1. Hf2O10Zr3 (I4/mmm): r2SCAN (remark: doubtful) hole effective mass mh* harmonically averaged over directions 0.747 m_0
2. Al2PAs (Cc): PBE hole effective mass mh* harmonically averaged over directions 0.292 m_0
3. KO3Cl (R3m): PBEsol hole effective mass mh* harmonically averaged over directions 3.256 m_0
4. CdH2O4Si (Pm): PBEsol hole effective mass mh* harmonically averaged over directions 1.247 m_0
5. C9Ge5SiSn3 (P31m), +1% (0001) biaxial strain: PBEsol hole effective mass mh* harmonically averaged over directions 0.355 m_0, E_strain 3.078 meV atom⁻¹, avg. in-plane stress (+ = tension) 3.864 GPa
6. MoSeTe (P6_3mc): PBE+D3(BJ) hole effective mass mh* harmonically averaged over directions 1.091 m_0, G_Hill 41.40 GPa, Hill Young's modulus EH 98.71 GPa, C11 159.2 GPa, C12 34.42 GPa
7. Ca2O6TiZr (P4/mmm), lattice fixed to that of Sr2ZrTiO6: PBEsol (remark: doubtful) hole effective mass mh* harmonically averaged over directions 1.473 m_0
8. Ag4Br5Na (C2/m), +2.4% biaxial (001) strain at constant perpendicular cell length: WC (remark: doubtful) hole effective mass mh* harmonically averaged over directions 0.700 m_0
9. Ba2GaO6Ta (P4/mmm): revPBE (remark: doubtful) hole effective mass mh* harmonically averaged over directions 1.401 m_0
10. In3Al3P2As4 (Cm), +0.8% biaxial strain in the (010) plane: PBEsol hole effective mass mh* harmonically averaged over directions 0.150 m_0, E_strain 1.273 meV atom⁻¹, avg. in-plane stress (+ = tension) 1.054 GPa
11. rhombohedral KNbO3: PBEsol (remark: doubtful) hole effective mass mh* harmonically averaged over directions 1.603 m_0
12. ScGa2AlN4 (P3m1), +1.2% biaxial strain in the (0001) plane: r2SCAN hole effective mass mh* harmonically averaged over directions 0.719 m_0
13. GeS2Se2Si (C2), +1% axial strain in the [001] direction: PBEsol hole effective mass mh* harmonically averaged over directions 1.036 m_0, E_strain 0.209 meV atom⁻¹, uniaxial tensile stress (negative in compression) 0.270 GPa
14. BGaN3Sc (P3m1): r2SCAN hole effective mass mh* harmonically averaged over directions 0.630 m_0
15. O9P2Te2 (Cc): PBE hole effective mass mh* harmonically averaged over directions 2.435 m_0
16. CdS3Se2Zn4 (R3m): LDA hole effective mass mh* harmonically averaged over directions 0.341 m_0
17. Al2Ga2O8Si (Cm), +1.5% biaxial (001) strain at constant perpendicular cell length: PBEsol hole effective mass mh* harmonically averaged over directions 3.450 m_0, E_strain 5.637 meV atom⁻¹, avg. in-plane stress (+ = tension) 6.292 GPa
18. C5Si4Sn (R3m), +2.4% (11-20) biaxial strain: GFN1-xTB (tight binding) hole effective mass mh* harmonically averaged over directions 1.131 m_0, E_strain 17.68 meV atom⁻¹, avg. in-plane stress (+ = tension) 9.812 GPa
19. InN7Sc6 (Immm): LDA (remark: doubtful: the gap is so narrow that the bands may be inverted) hole effective mass mh* harmonically averaged over directions 0.394 m_0
20. LaLiO6Ti2 (I-42m), under 1.5 GPa: RPBE (remark: doubtful) hole effective mass mh* harmonically averaged over directions 2.325 m_0
21. SSe3W2, nanosheet, uniaxial strain εyy = -0.8%, y in-plane and ⊥ shortest lattice vector: r2SCAN hole effective mass mh* harmonically averaged over directions 0.423 m_0, E_strain 0.850 meV atom⁻¹, uniaxial stress (tension positive) -1.055 N/m
22. C8Si5Zr3 (P-4), +1% (100) biaxial strain: LDA (remark: doubtful: the gap is so narrow that the bands may be inverted) hole effective mass mh* harmonically averaged over directions 0.691 m_0
23. O2Sn (C2/c): PBE (remark: doubtful) hole effective mass mh* harmonically averaged over directions 1.434 m_0
24. B4 MgO, under 4.5 GPa: SCAN hole effective mass mh* harmonically averaged over directions 0.908 m_0
25. F3In (R-3c): PBE+D3(BJ) (remark: doubtful) hole effective mass mh* harmonically averaged over directions 3.086 m_0
26. Zn7S6Se (Imm2), -1.5% biaxial strain in the (001) plane: mBJ (remark: doubtful: the differences between the cells may be largely numerical noise or rounding) hole effective mass mh* harmonically averaged over directions 0.592 m_0
27. S2SeSn4Te (Pm), -0.5% (100) biaxial strain: LDA hole effective mass mh* harmonically averaged over directions 0.567 m_0
28. cubic perovskite RbPbCl3 (Pm-3m), at 1 GPa: PBE hole effective mass mh* harmonically averaged over directions 0.189 m_0
29. Ge3N8Si3 (Imm2), +1.5% (100) biaxial strain: PBE hole effective mass mh* harmonically averaged over directions 0.777 m_0, E_strain 7.744 meV atom⁻¹, avg. in-plane stress (+ = tension) 8.820 GPa
30. BaF6Te (Fdd2), +2% axial strain in the [010] direction: PBEsol (remark: doubtful) hole effective mass mh* harmonically averaged over directions 4.662 m_0
31. MgPbSSe (R3m): AM05 hole effective mass mh* harmonically averaged over directions 0.287 m_0
32. GaN2Sc (P3m1), +4.5% (11-20) biaxial strain: WC (remark: doubtful) hole effective mass mh* harmonically averaged over directions 0.870 m_0